Calculated properties

bare, unpassivated (110) RuAl, surface Ru atom (bonded to 6 Al and 4 Ru, and to Cl of the adsorbate; 0.1 Å above the adsorbate-free surface's top heavy atom) beside intact adsorbed HCl, adsorbed at a surface density of 1.00 × 10¹⁴ per cm² by r2SCAN+rVV10 (remark: at best metastable, as a reacted form is lower) → d_min(Ru–Al) 2.58 Å, d_max(Ru–Al) 2.63 Å, minimum Ru–Ru bond length 3.01 Å, longest Ru-Ru bond distance 3.04 Å, ruthenium–chlorine bond distance to the adsorbate 2.56 Å